We ran RPBE on the (111) surface of Fe3Si in Pm-3m and found that its RPBE adsorption energy of C is 2.36 eV, its RPBE adsorption energy of O is -0.13 eV and its DFT-RPBE ΔΔE_ads(C − O) is 2.49 eV.

Measurements on PtO2 (phase not stated) find a formation enthalpy of -133.98 kJ/mol, or -0.46287 eV/atom (298 K). We ran r2SCAN meta-GGA on rutile PtO2 and found that its formation energy per atom is -0.59 eV atom⁻¹.

When TiO2(HF)·H2O in P-1 is calculated with r2SCAN+rVV10, the density is 2.84 g/cc, the decomposition energy ΔEd (compound minus competing phases) is 79 meV/atom and the atomization energy per atom is 4.71 eV atom⁻¹.

We ran r2SCAN meta-GGA on MoO2 in P21 and found that its G is 129 GPa and its tensile modulus is 325 GPa.

In the lab, NiO (Fm-3m) shows a bulk modulus of 199 GPa (bunsenite, 298 K, isothermal). When NiO in Fm-3m is calculated with r2SCAN+U, the B0 is 213 GPa.

We ran r2SCAN meta-GGA on Ti3Ru2Pd2 in I4/mmm and found that its formation energy per atom is -0.73 eV atom⁻¹.

When Mg2Zn3Sb4O15 in P3c1 is calculated with HSE06 hybrid DFT, the theoretical electronic band gap is 2.55 eV.

We ran r2SCAN meta-GGA on interstitial He in Sc6C4O in C2/m and found that its ΔM_tot of the cell on adding one He atom is 0.00 μB.

When Th5N6 in C2/m is calculated with r2SCAN meta-GGA, the density is 10.88 g/cc, the decomposition energy ΔEd (compound minus competing phases) is 66 meV/atom, the atomization energy per atom is 7.05 eV atom⁻¹ and the DOS at EF is 0.22 per eV per atom.

When Ag2BeO4 in P4/nmm is calculated with r2SCAN+rVV10, the B0 is 123 GPa.

When Bi24Cu7MnO48 in C2 is calculated with r2SCAN+U, the G is 25 GPa and the tensile modulus is 62 GPa.

We ran r2SCAN meta-GGA on Mn2CoGa in Imm2 and found that its density is 7.56 g/cc, its decomposition energy ΔEd (compound minus competing phases) is 40 meV/atom, its atomization energy per atom is 3.74 eV atom⁻¹ and its DOS at EF is 0.29 per eV per atom.

When Ba2ThSn2P4 in P-3m1 is calculated with r2SCAN+rVV10, the volume per atom is 28.4 Å³/atom.

When Li7BiSe2 in I4/mmm is calculated with r2SCAN meta-GGA, the volume per atom is 18.4 Å³/atom.

We ran HSE06 hybrid DFT on Na4Ag4GaAl7O16 in P1 and found that its formation energy per atom is -2.24 eV atom⁻¹.

When V_Co^{0} in Mn4Co4Ni4GeSi3 in P-43m (Co-rich limit) is calculated with r2SCAN meta-GGA, the formation energy is 0.10 eV.

We ran HSE06 hybrid DFT on CaBe2(NH3)2F6 in P-3 and found that its theoretical direct band gap is 8.80 eV.

When the (110) K2TaWO6 surface in Fm-3m is calculated with r2SCAN meta-GGA, the surface energy per unit area is 1.39 J/m².

When Ba3Sc2Cu6Ga2O5 in Pmm2 is calculated with r2SCAN meta-GGA, the density is 6.19 g/cc, the decomposition energy ΔEd (compound minus competing phases) is 45 meV/atom, the atomization energy per atom is 4.95 eV atom⁻¹ and the DOS at EF is 0.28 per eV per atom.

We ran r2SCAN meta-GGA on 1T-VSe2 and found that its density is 5.36 g/cc, its decomposition energy ΔEd (compound minus competing phases) is 14 meV/atom, its atomization energy per atom is 4.08 eV atom⁻¹ and its DOS at EF is 0.43 per eV per atom.

Measurements on Ta2O5 (orthorhombic) find a density of 8.02 g/cm³ (theoretical density). Measurements on Ta2O5 (phase not stated) find a cohesive energy of 7.16 eV per atom (atomization enthalpy at 298 K, from measured heats, thermochemical cycle). We ran r2SCAN+rVV10 on Ta2O5 in C2/m and found that its density is 7.63 g/cc, its decomposition energy ΔEd (compound minus competing phases) is 34 meV/atom and its atomization energy per atom is 7.52 eV atom⁻¹.

We ran r2SCANh on Bi4Ge5O14(BO3)F in P1 and found that its theoretical direct band gap is 4.69 eV, its density is 6.07 g/cc and its decomposition energy ΔEd (compound minus competing phases) is 31 meV/atom.

When Cs2WO3 in Immm is calculated with r2SCAN+rVV10, the volume per atom is 21.7 Å³/atom.

We ran r2SCAN meta-GGA on Gd2MgHfO6 in Ibca and found that its G is 57 GPa and its tensile modulus is 151 GPa.

When the (010) wurtzite-derived Mg2SbN3 surface in Cmc21 is calculated with r2SCAN+rVV10, the surface energy per unit area is 1.69 J/m².

We ran HSE06 hybrid DFT on Pr2NiSb2 in I-42d (remark: 4f levels left out) and found that its theoretical electronic band gap is 0.00 eV.

We ran r2SCAN meta-GGA on Ca4Cd3ZnHf8O24 in Pm and found that its formation energy per atom is -3.22 eV atom⁻¹.

We ran r2SCAN meta-GGA on YPt3Cu6Au3 in Imm2 and found that its theoretical electronic band gap is 0.00 eV.

When NiSb2O6 in P42/mnm is calculated with r2SCAN+U, the net magnetization is 0.00 μ_B/atom.

When the (10-10) VAs surface in P63/mmc is calculated with r2SCAN meta-GGA (remark: on (10−10), next to V), the r2SCAN energy of NH3 fragments coadsorbed on neighboring sites is -0.27 eV.

We ran PBE0 on La2HfSi2O8F2 in P-1 and found that its formation energy per atom is -3.51 eV atom⁻¹.

We ran r2SCAN+U+rVV10 on CaNi(CO3)2 in R-3 and found that its formation energy per atom is -2.00 eV atom⁻¹.